Nb₂CaO₄(110) surface [Pbcm], terminated by 2 Nb, with 4 O and Ca beneath; r2SCAN; surface energy 1.76 J/m²
CrBiO₃(001) surface [Pnma], terminated by 2 O, with O beneath, from the bulk band edges; r2SCAN+U; ionization energy 4.60 eV
wurtzite CdSe [P63mc], Cd vacancy; r2SCAN+rVV10 with HSE06 band edges (remark: further charges may be stable); transition level above valence band (-1/-2) 0.84 eV; transition level below conduction band (-1/-2) 0.75 eV
HfSrSi₃O₉ [P6̄c2], substitutional Nb on the Hf site (Nb_Hf); r2SCAN with HSE06 band edges; emission width at 300 K (hole capture at charge 0) 0.77 eV
TaPd [P4/nmm], dilute Cu solute; r2SCAN (remark: it replaces Pd; with a chemical potential of -0.69 eV for the replaced atom); heat of solution from its element 0.25 eV
Cd₂TeSe [I4̄2d], interstitial H (Hᵢ); r2SCAN+rVV10 with HSE06 band edges; transition level above valence band (+1/-1) 1.25 eV; transition level below conduction band (+1/-1) 0.22 eV
ZrAg₂Te₃ [P2₁/m]; r2SCAN+rVV10; exfoliation energy 18.6 meV/Å²; exfoliation energy 78 meV/atom; layer ionisation energy 4.85 eV; layer electron affinity 4.45 eV
Rb2Zn3S4 [Ibam], (011) surface, ending in ZnS over Rb, from the bulk band edges; r2SCAN; ionization energy 5.55 eV
ZnCdSe₂ [Pmn2₁], substitutional F on the Se site (F_Se), Wyckoff site 2a, x = 0, y = 0.1, z = 0.61; r2SCAN+rVV10 with HSE06 band edges; emission width at 300 K (hole capture at charge -1) 0.41 eV
Zr0.625Ru0.375O2 [Pbcn], random alloy; r2SCAN; mean nearest neighbour distances (Zr–O) 2.10 Å; mean nearest neighbour distances (Ru–O) 2.01 Å
K2NiF4-type Ca₂SiO₄(101) surface, terminated by half a layer of Ca, with O beneath, from the bulk band edges; HSE06; electron affinity -2.03 eV
BaCoₓMg₁₋ₓF₄ (x = 0.25) [Cmc2₁], random alloy; r2SCAN+U; mean sizes of spin moments in atomic spheres (Co) 2.62 μB